Computed values

C4 Hf2 Si1 Ti1 (space group P3m1), at 4 GPa; LDA; atomic volume: 13.1 Å³ per atom
Bi2 S4 Sr1 (space group R-3m); rVV10; bulk modulus: 41 GPa
Cu2 Sn1 Y2 (space group Cmmm); HSE06; enthalpy of formation: -0.52 eV atom⁻¹
MgZn7S6O2 (space group P3m1); r2SCAN+D4; average ε∞: 5.089; mean long-wavelength refractive index: 2.256; optical anisotropy Δn (ne − no): 0.046